low-density amorphous InGaZnO4 (5.53 g/cm³), Ga atom (bonded to 4 O; 3.84 Å from the defect) at interstitial H (charge -1; as a hydroxyl; nearest metals Ga at 2.4 Å, Zn at 2.5 Å, Zn at 2.5 Å, Zn at 2.9 Å and Ga at 3.1 Å) / r²SCAN (remark: such values missed their lab check; a learned potential made the glass; it may ionize in a larger cell; metals trap two of the electrons, and in HSE06 such forms are almost never as stable as charge +1; includes a lasting rearrangement of the glass; the sign means little, as η is near 1) / gallium-71 quadrupolar coupling C_Q: 13.1 MHz / electric-field-gradient (EFG) asymmetry η: 0.91
rhombohedral Al2O3 (R-3c), corundum prototype, shear system (01-12)[01-1-1], all other strains free to relax / r²SCAN / relative volume change at 21% shear strain: 0.1 % / relative volume change at 24.5% shear strain: 0.4 % / relative volume change at 28% shear strain: 1.6 %
cubic CoSi2 (Fm-3m), slip by 1/2[1-10] on the (111) plane, cut at d = 1.57 Å, in-plane biaxial strain ε_∥ = +2% (tension positive) / RPBE on r2SCAN geometries (remark: not checked against measurements) / unstable stacking fault energy γ_usf with in-plane relaxation also allowed: 1192 mJ/m²
gas-phase reaction WCl6 + H2 → WHCl5 + HCl / r2SCAN-D4//PBE0-D3(BJ) (remark: not checked against measurements) / reaction enthalpy at 298 K: 93.6 kJ/mol
amorphous In-Zn mixed oxide with a molar In-to-Zn ratio of 1:3, O atom (bonded to 2 In and 2 Zn at 1.98 to 2.20 Å), no defects, quench #2 / r²SCAN (remark: such values missed their lab check; a learned potential made the glass) / nuclear quadrupole coupling constant C_Q of ¹⁷O: 1.35 MHz / electric-field-gradient (EFG) asymmetry η: 0.71
gas-phase reaction Ca(dmap)2 → Ca(dmap) + dmap, dmap: 1-dimethylamino-2-propoxo / a collision-limit estimate on r2SCAN-D4//PBE0-D3(BJ) (remark: not checked against measurements) / upper-limit estimate of log10(k_∞ / s⁻¹) at T = 200 °C: -25.7 / upper-limit estimate of log10(k_∞ / s⁻¹) at T = 300 °C: -17.7 / upper-limit estimate of log10(k_∞ / s⁻¹) at T = 400 °C: -12.0
Cl⁻ formation from gaseous WH2Cl by electron-induced ion-pair dissociation, leaving a rearranged WH2⁺ fragment / B2GP-PLYP-D3(BJ)//ωB97X-D3(BJ) (remark: not checked against measurements) / thermodynamic threshold (T = 0 K): 9.28 eV
bare TiN(100) surface, C atom (in C3H9Si; bonded to 3 H and Si, and to Ti of the surface) of reacted SiMe3Cl (split into C3H9Si (on N and Ti) and Cl (on Ti)), surface concentration Γ = 0.86 nm⁻² / r2SCAN+rVV10 (remark: other products may be lower) / length of the shortest carbon–hydrogen bond: 1.09 Å / longest C-H bond distance: 1.10 Å / bonded C–Si distance: 1.89 Å / C–Ti(surf) bond length: 2.75 Å / height along the surface normal, measured from the adsorbate-free slab's topmost heavy atom: 2.6 Å